Simulation summary

formula, case, theory, net unpaired spin on all magnesium atoms combined [electrons], net unpaired spin on all nitrogen atoms combined [electrons], net unpaired spin on all sodium atoms combined [electrons], net unpaired spin on all oxygen atoms combined [electrons]
periclase (magnesium monoxide), "nitrogen-sodium pair (NO–NaMg), +3 charge state, S = 1/2, symmetry close to C1", PBEsol on HSE06 geometries, 0.05, 0.48, 0.00, 0.47